[HISS] aluminum diboride(10-11) slab in P6/mmm, 10.2 Å thick: computed band gap = 0.00 eV
[TM] strontium molybdenum nickel phosphide (SrMoNiP2) in I-4m2: computed band gap = 0.00 eV
[BEEF-vdW] TiAl5 intermetallic in Cmmm, (100) surface, 7.9 Å thick: computed band gap = 0.00 eV
[HSE12s] Rh2Pt intermetallic in Pnma: computed band gap = 0.00 eV
[rVV10] Li3Ca3Zn5Sn intermetallic in Imm2: computed band gap = 0.00 eV
[AM05] Sc6Ru3Ir2 in Immm: computed band gap = 0.00 eV
[WC] Cs2RhF4Cl2 in I4/mmm: computed band gap = 0.00 eV
[DD-r²SCANH] Cs2KMoBr4Cl2 in I4/mmm: computed band gap = 5.22 eV